Within MACE-MPA-0 (machine-learned potential), orthorhombic Sc₂AgZn [Pmma] is found to have a ΔHf of -0.3 eV per atom. Within HSE, Sc5Hf3C8 [R-3m] is found to have a ΔHf of -0.5 eV per atom. Within LDA, trigonal HfZrTaS₆ [P3m1] (remark: doubtful: it includes the strain energy of another functional's geometry) is found to have a ΔHf of -1.5 eV per atom. Within MS-PBEl, cubic NiLu₂S₄ [Fd3̄m] (remark: not the ground state) is found to have a ΔHf of -1.4 eV per atom. tetragonal MgAg₂SnSe₄ [I4̄2m] was studied in vdW-DF2, where its ΔHf equals -0.5 eV per atom. trigonal ZrMoN₂ [P3m1] was studied in r²SCAN, where its ΔHf equals -1.1 eV per atom. trigonal Ta₃Mn₈Mg [P3m1] was studied in MACE-MPA-0 (machine-learned potential), where its ΔHf equals -0.2 eV per atom. Within vdW-DF3-opt2, monoclinic Ag₂HgSiS₂Se₂ [C2] (remark: doubtful: it includes the strain energy of another functional's geometry) is found to have a ΔHf of -0.3 eV per atom. tetragonal Cs₂AgCuBr₆ [I4/mmm] was studied in r²SCAN, where its ΔHf equals -1.2 eV per atom. Within r²SCAN, InB3SbAs3 [P1] is found to have a ΔHf of 0.2 eV per atom. Within LDA, orthorhombic SrMg₂Ag [Cmcm] (remark: doubtful: it includes the strain energy of another functional's geometry) is found to have a ΔHf of -0.2 eV per atom. Within SCAN+rVV10, LiScInAl [Pmmm] is found to have a ΔHf of -0.4 eV per atom. C16H4I4N4 [P-1] was studied in PET-OMAD-S+D3(BJ) (machine-learned potential), where its ΔHf equals 0.2 eV per atom. triclinic C₁₀H₂F₄O₂Se [P1̄] was studied in GAM (remark: doubtful: it includes the strain energy of another functional's geometry), where its ΔHf equals -0.5 eV per atom. monoclinic Ge₂H₄O₂SSe [Pc] was studied in rVV10, where its ΔHf equals -0.3 eV per atom. Within GGA-PBEsol, orthorhombic Fr₄CuBr₃ [Cmmm] is found to have a ΔHf of -1.2 eV per atom. monoclinic VHg [P2₁/m] was studied in MACE-MPA-0 (machine-learned potential), where its ΔHf equals 0.2 eV per atom. rhombohedral Cu₅InF₈ [R3̄m] was studied in r²SCAN, where its ΔHf equals -1.5 eV per atom. Within LDA, orthorhombic Mg₂NiO₄ [Imma] is found to have a ΔHf of -2.2 eV per atom. trigonal SrZn₇O₈ [P3m1] was studied in MACE-MPA-0+D3(BJ) (machine-learned potential), where its ΔHf equals -1.7 eV per atom. Within HSE, tetragonal Pd₈Al [I4/mmm] (remark: doubtful: it includes the strain energy of another functional's geometry) is found to have a ΔHf of -0.4 eV per atom. Within PET-MAD-S 1.6 (machine-learned potential), cubic K₃AsS₄ (potassium tetrathioarsenate) [I4̄3m] is found to have a ΔHf of -1.1 eV per atom. Within MACE-MPA-0 (machine-learned potential), trigonal Sn₃SeTe₅ [P3m1] (remark: doubtful: it includes the strain energy of another functional's geometry) is found to have a ΔHf of -0.2 eV per atom. monoclinic In₂Ga₂STe₅ [Cm] was studied in LDA (remark: doubtful: it includes the strain energy of another functional's geometry), where its ΔHf equals -0.3 eV per atom. orthorhombic B₃AlNP₃ [Amm2] was studied in r²SCAN+rVV10 (remark: doubtful: it includes the strain energy of another functional's geometry), where its ΔHf equals -0.5 eV per atom. rhombohedral HgPbF₆ [R3̄] was studied in HSE (remark: doubtful: it relaxed to a cell whose proportions differ from the given one's by over 8%), where its ΔHf equals -1.8 eV per atom. hexagonal ScV₂ [P6/mmm] was studied in SevenNet-l3i5 (machine-learned potential), where its ΔHf equals 0.3 eV per atom. Within MACE-MPA-0 (machine-learned potential), orthorhombic Ca₃ZnO₄ [Amm2] is found to have a ΔHf of -2.6 eV per atom. Within MACE-MPA-0 (machine-learned potential), cubic VRu₂Zn [Fm3̄m] is found to have a ΔHf of -0.2 eV per atom. tetragonal Rb₃SeO₄F [I4/mcm] was studied in SevenNet-0 (machine-learned potential), where its ΔHf equals -1.7 eV per atom. orthorhombic BaCaCu₄O₆ [Pmm2] was studied in GGA-PBEsol, where its ΔHf equals -1.4 eV per atom. rhombohedral CeCuPO [R3̄m] was studied in MACE-MPA-0 (machine-learned potential), where its ΔHf equals -1.9 eV per atom.